Simulation summary

Q: What does LDA give for Cu$_{2}$CdSnO$_{4}$ (P$\bar{3}$m1)?
A: The net spin moment is 0.1 Bohr magnetons per atom.

Q: What does PBE+D3(BJ) give for B$_{6}$N$_{5}$As (Cm)?
A: The avg. NN distance at the As site (3 neighbors) is 2.031 angstrom.